{"compound": "Bi6O8S", "space_group": "R-3", "method": "DFT (r2SCAN)", "elastic constant (C11) [GPa]": 57.7, "elastic constant (C12) [GPa]": -6.6, "elastic constant (C13) [GPa]": 3.0, "elastic constant (C33) [GPa]": 47.8, "elastic constant (C44) [GPa]": 15.6, "elastic constant (C14) [GPa]": -3.2}
{"compound": "Rh4Sb3Te5", "space_group": "R3, #146", "method": "DFT (r2SCAN)", "energy of formation [eV/atom]": -0.52}
{"compound": "C16H34N6O4S2", "space_group": "P-1, #2", "method": "r2SCAN+rVV10 shifted to the HSE06 gap", "onset of direct absorption at 1 per μm [eV]": 4.44, "theoretical onset above band gap [eV]": 0.28, "onset of direct absorption at 10 per μm [eV]": 4.50, "direct absorption at 589 nm [per μm]": 0.00, "efficiency of an ideal solar cell 0.5 μm thick by direct absorption [%]": 0.0}
{"compound": "Ca(N3)2·2H2O", "space_group": "P21/c", "method": "r2SCAN+rVV10", "elastic constant (C11) [GPa]": 119, "elastic constant (C12) [GPa]": 38.1, "elastic constant (C13) [GPa]": 30.6, "elastic constant (C22) [GPa]": 71.1, "elastic constant (C23) [GPa]": 22.8, "elastic constant (C33) [GPa]": 63.7}
{"compound": "RhNi2Ti3", "space_group": "P2/m, #10", "method": "DFT (r2SCAN)", "remark": "metallic, and in good metals electrons carry most of the heat", "bulk over shear modulus": 3.41, "longitudinal sound speed [km/s]": 5.81, "transverse sound speed [km/s]": 2.67, "mean sound speed [km/s]": 3.01, "Debye temperature [K]": 373, "minimum lattice thermal conductivity [W/(m K)]": 1.1}
{"compound": "IrTiZrHf", "space_group": "Imm2, #44", "method": "DFT (r2SCAN)", "mean Bader basin volume (Hf) [Å³]": 16.6, "mean Bader basin volume (Zr) [Å³]": 16.7, "mean Bader basin volume (Ti) [Å³]": 13.2, "mean Bader basin volume (Ir) [Å³]": 27.1}
{"compound": "HfTl2I5Cl", "space_group": "I4mm, #107", "method": "r2SCAN+rVV10", "mean Bader charge (Tl) [e]": 0.71, "mean Bader charge (Hf) [e]": 2.16, "mean Bader charge (I) [e]": -0.58, "mean Bader charge (Cl) [e]": -0.69}
{"compound": "Na2LuWO8P", "space_group": "Ibca, #73", "method": "DFT (r2SCAN)", "mean Bader basin volume (Na) [Å³]": 9.7, "mean Bader basin volume (Lu) [Å³]": 11.2, "mean Bader basin volume (W) [Å³]": 11.7, "mean Bader basin volume (P) [Å³]": 2.7, "mean Bader basin volume (O) [Å³]": 17.0}
{"compound": "NiNb2Te5", "space_group": "Cmcm, #63", "method": "r2SCAN+rVV10", "quadrupole coupling size (Nb) [MHz]": 34.3, "highest NQR line (Nb) [MHz]": 5.67}
{"compound": "FeAgNaCl4", "space_group": "I212121, #24", "method": "hybrid DFT (HSE06)", "sizes of the largest moments within atomic spheres (Fe) [μB]": 3.53}
{"compound": "Rh6MgGe3P", "space_group": "P-6m2, #187", "method": "DFT (r2SCAN)", "electrons per atom (filled shells, Rh 4d)": 8.4, "band centre from the Fermi level (filled shells, Rh 4d) [eV]": -2.79, "electrons per atom (filled shells, Ge 4s)": 1.4, "band centre from the Fermi level (filled shells, Ge 4s) [eV]": -9.42, "electrons per atom (filled shells, Ge 4p)": 2.8, "band centre from the Fermi level (filled shells, Ge 4p) [eV]": -4.04}
{"compound": "Bi2Pd5Sb2", "space_group": "C2/m, #12", "method": "DFT (r2SCAN)", "states at Fermi level with spin-orbit coupling [per eV per atom]": 0.40}
{"compound": "Sr4AsS2Cl", "space_group": "I4/mmm, #139", "method": "r2SCAN+rVV10", "mean electron mass [m_e]": 0.41}
{"compound": "Ga4ZnCu3Ca2", "space_group": "P-4m2, #115", "method": "DFT (r2SCAN)", "nearest neighbours (Cu–Ga) [Å]": 2.42, "nearest neighbours (Zn–Ga) [Å]": 2.50, "nearest neighbours (Ca–Ga) [Å]": 3.15}
{"compound": "Y12Cu6Ga", "space_group": "Im-3", "method": "DFT (r2SCAN)", "bulk modulus [GPa]": 58}
{"compound": "In4CdSb4S", "space_group": "R3m, #160", "method": "r2SCAN+rVV10", "states at the Fermi level per eV per atom of its element (Cd 4d)": 0.00, "states at the Fermi level per eV per atom of its element (In 5s)": 0.00, "states at the Fermi level per eV per atom of its element (In 5p)": 0.001, "states at the Fermi level per eV per atom of its element (Sb 5s)": 0.00, "states at the Fermi level per eV per atom of its element (Sb 5p)": 0.005, "states at the Fermi level per eV per atom of its element (S 3p)": 0.00}
{"compound": "La2WN4", "space_group": "Fddd", "method": "DFT (r2SCAN)", "elastic constant (C44) [GPa]": 13.7, "elastic constant (C55) [GPa]": 35.3, "elastic constant (C66) [GPa]": 24.4}
{"compound": "WSnF5", "space_group": "C2/c, #15", "method": "r2SCAN+U", "gap slope with pressure [meV/GPa]": -3.2, "theoretical gap slope with log volume [eV]": 0.07, "theoretical least direct gap slope with log volume [eV]": 0.08, "log moment slope with log volume": 0.01, "hydrostatic bulk modulus [GPa]": 23.4}
{"compound": "Sr(OH)F", "space_group": "Pmn21", "method": "hybrid DFT (HSE06)", "theoretical least direct gap [eV]": 6.45, "theoretical band gap with spin-orbit coupling [eV]": 6.45}
{"compound": "Ag7Au4Sb", "space_group": "C2/m", "method": "DFT (r2SCAN)", "reflectance (450 nm) [%]": 63, "reflectance (550 nm) [%]": 76, "reflectance (633 nm) [%]": 78, "reflectance (650 nm) [%]": 79}
{"compound": "Cr4Zr2Ge3C3", "space_group": "C2/c, #15", "method": "DFT (r2SCAN)", "nearest neighbours (Cr–C) [Å]": 2.02, "nearest neighbours (Zr–C) [Å]": 2.26, "nearest neighbours (Cr–Ge) [Å]": 2.65}
{"compound": "Pt3Y2Ge", "space_group": "R-3m, #166", "method": "DFT (r2SCAN)", "colour CIELAB (L*)": 79, "colour CIELAB (a*)": 2, "colour CIELAB (b*)": 6, "colour CIELAB (C*)": 6}
{"compound": "SnTiF6", "space_group": "C2/c, #15", "method": "DFT (r2SCAN)", "hole mass (at 2° from the normal to the ab plane) [m_e]": 1.5, "hole mass (at 2° from a) [m_e]": 1.6, "hole mass (along b) [m_e]": 2.1}
{"compound": "NiCo2W", "space_group": "I4/mmm, #139", "method": "DFT (r2SCAN)", "colour CIELAB (L*)": 81, "colour CIELAB (a*)": 0.00, "colour CIELAB (b*)": -4, "colour CIELAB (C*)": 4}
{"compound": "InAg2YS4", "space_group": "Imma, #74", "method": "DFT (r2SCAN)", "energy of formation [eV/atom]": -1.01}
{"compound": "CaYAgSn", "space_group": "F-43m", "method": "DFT (r2SCAN)", "volume [Å³/atom]": 25.7}
{"compound": "Cu2Ir2La3Ge4", "space_group": "Immm, #71", "method": "DFT (r2SCAN)", "states at Fermi level with spin-orbit coupling [per eV per atom]": 0.55}
{"compound": "PuLiRb2I5", "space_group": "Cmc21, #36", "method": "r2SCAN+U", "sizes of spin moments (with spin-orbit coupling, Pu) [μB]": 5.50, "net spin moment (with spin-orbit coupling) [μB per formula unit]": 5.86}
{"compound": "V2O11S2", "space_group": "P21/c, #14", "method": "hybrid DFT (HSE06)", "theoretical least direct gap [eV]": 3.82, "theoretical band gap with spin-orbit coupling [eV]": 3.82}
{"compound": "Ba2GeAs2", "space_group": "P21/c, #14", "method": "r2SCAN + SOC", "valence spin splitting [meV]": 0.00, "valence spin splitting coefficient α [eV Å]": 0.00, "conduction spin splitting [meV]": 0.00, "conduction spin splitting coefficient α [eV Å]": 0.00}
{"compound": "U3PaCs4O12", "space_group": "Im-3m, #229", "method": "r2SCAN+U shifted to the HSE06 gap", "onset of direct absorption at 10 per μm [eV]": 4.80, "direct absorption at 589 nm [per μm]": 0.00, "efficiency of an ideal solar cell 0.5 μm thick by direct absorption [%]": 0.0}
{"compound": "Ti2NbBi", "space_group": "P4/mmm", "method": "DFT (r2SCAN)", "states at the Fermi level [per eV per atom]": 0.70}